Calculated properties

formula	space group	theory	remark	computed band gap [eV]	lab value
GeNb2O6	#15	evGW0	-	3.63	-
Ba24CoSn7O40	#82	HSE06	-	2.20	-
SrYCuS3	#62	HSE06	-	2.24	-
TaRu5Si4	#166	r2SCAN	-	0.00	-
Ca2ZrO4	#55	r2SCAN	-	4.37	-
Ba3SrO4	#221	HSE06	-	3.45	-
LaY3In4(AsO4)8	#121	B3LYP	-	4.35	-
In15ReSe16S8	#1	HSE06	-	1.42	-
HfMoN2	#166	HSE06	-	0.00	-
gahnite (ZnAl2O4)	-	an optimally tuned hybrid with spin-orbit coupling	-	7.53	-
LuSc2N3	#164	HSE06	-	0.84	-
AgGe2SbTe4	#6	HSE06	-	0.00	-
GaSb	-	HSE06	-	0.77	band gap = 0.67 eV (zincblende, 300 K)
ErZnAsO	#129	r2SCAN	4f levels left out	1.55	-
Li5BiO5	#12	r2SCAN	-	2.11	-
BiAl7V24O72	#2	HSE06	-	3.42	-